Q: What does r2SCAN-D4//ωB97X-D3(BJ) give for gaseous Si(SiCl3) (name: (trichlorosilyl)silicon) (remark: not checked against measurements)?
A: The vertical ionization energy is 7.93 eV, the adiabatic ionization energy (the cation is rearranged) is 7.52 eV, the vertical electron affinity is 1.16 eV, the adiabatic electron affinity is 2.52 eV and the anion vertical detachment energy is 3.00 eV.

Task: estimate the B2GP-PLYP-D3(BJ)//ωB97X-D3(BJ) result for gaseous (COF)2 (name: oxalyl fluoride).
Answer: vertical ionization energy 12.43 eV, adiabatic ionization energy 12.01 eV and adiabatic electron affinity 1.45 eV